Computed values

Crystal & Space group & Functional & Remark & Energy of mixing from PtI3 and NiI3 in the P321 structure [meV/atom] \\
\hline
NiPt2I9 & P321 & MACE-MPA-0 (machine-learned potential) & doubtful: the cell and its end members may not have kept one structure & -17.81 \\